* bare TiSi2 (001) substrate (C54 phase), surface Ti atom (bonded to 6 Si, and to N of the adsorbate; 0.1 Å below the adsorbate-free surface's top heavy atom) beside intact adsorbed N2, adsorbed at an areal density of 0.64/nm²: r²SCAN ΔSCF on r²SCAN+rVV10 geometries (remark: its lab check passed, but had no case like this; the thin slab distorts; the surface is metastable, as it has a lower form; its calibration, in a metal, may not carry over; a bond of the surface opens) Ti 2p3/2 core-electron binding energy (CEBE) from E_F on a scale anchored to one measured line 453.80 eV
* bare TiN(100), surface Ti atom (bonded to 5 N, and to F of the adsorbate; level with the adsorbate-free surface's top heavy atom; one of 4 alike) beside the adsorbed product of the step MoF6 → MoF5* + F*, coverage 0.86 per nm²: r²SCAN ΔSCF on r²SCAN+rVV10 geometries (remark: its lab check passed, but had no case like this; the program warned about the relaxation's electronic state; may be in another magnetic state; its calibration, in a metal, may not carry over; the product may have lower forms; may include a change of magnetic state) Ti 2p3/2 core-electron binding energy (CEBE) from E_F on a scale anchored to one measured line 453.75 eV
* monoclinic HfO2(001) between TiN(111) electrodes, Ti atom (bonded to 1 O at 2.00 Å and 3 N at 2.01 to 2.09 Å; in the electrode's outer plane) in a stack: r²SCAN ΔSCF (remark: atoms' shifts narrowly missed their lab check; one small model of the interface) BE(Ti 2p3/2) from the Fermi level after calibration against a single measured line 454.55 eV, ΔE_B(Ti 2p) relative to the mean line inside the electrode -0.66 eV
* bare rutile TiO2(110), surface Ti atom (bonded to 5 O, and to Cl of the adsorbate; 1.4 Å below the adsorbate-free surface's top heavy atom; one of 3 alike) beside the adsorbed product of the step HfCl4 → HfCl3* + Cl*, coverage 0.87 per nm²: r²SCAN ΔSCF on r²SCAN+rVV10 geometries (remark: its lab check passed, but had no case like this; its calibration, in a metal, may not carry over; the product may have lower forms; less sure, as electrons probably drifted into a level that the hole pulls down; less sure for a transition metal in a compound) Ti 2p3/2 core-level binding energy (CLBE, from the surface's pre-adsorption vacuum level, aligned to one measured peak) 463.89 eV